We ran rev-vdW-DF2 on the band of the bend of OH bonded to Hf and Si (one mode per cell) at the reacting site before the step O-HfCl3* + Me2NNH2 → O-HfCl2(NHNMe2)* + HCl (earlier: HfCl4 binds at O-H and loses Cl as HCl) on α-cristobalite SiO2(101) with 4.9 single silanols per nm² (1.6 nm² cell) (remark: not checked against measurements) and found that its IR intensity per cell with the field normal to the surface is 120 km/mol.